Relaxed structures from a DFT study of the gas-phase silylation MoOF4 + SiHCl3 → MoO(SiCl3)F3 + HF

They can include metastable forms and fragments. Learned potentials proposed many of the starting structures.

The products' complex (3 Cl, 4 F, 1 H, 1 Mo, 1 O and 1 Si atoms, singlet), relaxed in ωB97X-D3(BJ):
11
pbc="F F F"
Mo 0.671 1.036 0.411
F -1.011 1.748 0.204
F 0.919 1.719 2.114
F -0.689 -0.331 1.982
F 1.765 -0.421 0.709
O 1.487 1.802 -0.786
Cl 1.157 -1.602 -2.285
Si -0.314 -0.71 -1.214
H -1.026 -1.1 1.541
Cl -1.67 0.09 -2.489
Cl -1.289 -2.23 -0.186
